Computed values

Crystal & System & Method & Remark & C_Q(¹⁷O) [MHz] & Quadrupole asymmetry parameter η \\
\hline
amorphous InGaZnO$_{4}$ & O atom (bonded to 3 In and 1 Zn; 3.55 Å from the defect) at interstitial H (charge -1; as H on metal; nearest metals In at 1.8 Å, In at 1.9 Å, Ga at 3.1 Å, Ga at 3.2 Å and Zn at 3.4 Å) & r2SCAN & such values missed their lab check; a learned potential made the glass; usually not the lowest form at this charge; includes a lasting rearrangement of the glass & -2.11 & 0.05 \\